DFT results

Compound; Space group; Case; Functional; Remark; Result
Al₅BN₆; P31m, No. 157; -; r2SCAN; -; volume 10 Å³ per atom
stannite Cu₂ZnSiTe₄; -; +2.4% biaxial strain in the (100) plane; r2SCAN; without LO-TO splitting; highest-frequency Γ mode without LO–TO splitting 340 cm-1
Sr₂ZnO₂Br₂; C2/m, No. 12; -; r²SCAN+D3(BJ)-ATM; -; "lowest zone-centre optic mode frequency (negative when imaginary) 64.70 cm-1; orientationally averaged electronic relative permittivity ε_r,∞ 3.529; zero-frequency electronic refractive index (directional average) 1.879"
Sr₂Sc; I4/mmm, No. 139; -; rSCAN; -; E_f 0.3 eV per atom
YAu5As; P4/mmm; on the lattice of YPt5As; LDA; -; electronic density of states near the Fermi level (within about 0.2 eV) 0.400 states/eV per atom
AlNiF₆; R3̄, No. 148; -; PBEsol; without LO-TO splitting; highest-frequency Γ mode without LO–TO splitting 623 cm-1
NbRu; Pmmn, No. 59; -; TM; -; E_f 0.1 eV per atom
Ag5Zn; Pmmm; -; r2SCAN; -; E_f 0.0 eV per atom
Ir₂CoNi; C2/m, No. 12; -; MACE-MPA-0 (machine-learned potential); -; E_f 0.0 eV per atom
Ge₂Si; P3m1, No. 156; -1.5% biaxial strain in the (0001) plane; LDA; -; "energy relative to the unstrained structure 6.171 meV/atom; average in-plane stress (tensile positive) -3.107 GPa"
ScAlN2; P-4m2; +1% biaxial strain in the (110) plane; HSE06+BSE; -; "exciton binding energy (lowest direct state) 0.453 eV; 589 nm refractive index with excitonic contributions included 2.443"
GaAl₅PAs₅; P3m1, No. 156; -2.4% biaxial strain in the (0001) plane; r2SCAN; without LO-TO splitting; highest-frequency Γ mode without LO–TO splitting 455 cm-1
SnHg₂TeSSe; P2₁, No. 4; at 1 GPa; PBEsol; doubtful; "orientationally averaged electronic relative permittivity ε_r,∞ 16.84; zero-frequency electronic refractive index (directional average) 4.103"
BaMgCdSb₂; F222, No. 22; -; PBEsol; -; volume 30 Å³ per atom
InB4AsSb4; R3m; -; PET-OMat-S (machine-learned potential); without LO-TO splitting; highest-frequency Γ mode without LO–TO splitting 646 cm-1
MnTiF6; Fm-3m; -1% uniaxial strain along [111]; LAK; -; computed bandgap 2.2 eV
BaCdIn₃; I4mm, No. 107; -; r2SCAN; -; "ρ_ph(300 K) in the ab plane 19.87 uOhm cm; ρ_ph(300 K) along c 45.56 uOhm cm; λ_ep 0.475; mean free path of electrons at room temperature 7.999 nm"
B2 RhAl; -; -; r2SCAN; -; electronic density of states near the Fermi level (within about 0.4 eV) 0.322 states/eV per atom
Ga₂AlNAs₂; I4̄m2, No. 119; at 5 GPa; r2SCAN; -; "length of lattice vector a 3.692 angstrom; lattice parameter c 15.49 angstrom; density 5.195 g/cm^3; average nearest-neighbour interatomic distance 2.213 angstrom; shortest N nearest-neighbour distance 2.067 angstrom; longest N bond length in the first coordination shell 2.067 angstrom"
C11b Cr₂Al; -; -1.6% biaxial strain in the (110) plane; HISS; without LO-TO splitting; highest-frequency Γ mode without LO–TO splitting 469 cm-1
Rb₃LaBr₆; R3̄, No. 148; -; PBEsol; -; bulk modulus 11 GPa
SnAs₂Te₄; R3̄m, No. 166; -; LDA; -; volume 28 Å³ per atom
Y2Pd2PBiO2; P4mm; -; r²SCAN+D3(BJ)-ATM; -; volume 18 Å³ per atom
AgIn₅S₄Se₄; P4̄2m, No. 111; -; HSE06; -; computed lowest direct bandgap 1.395 eV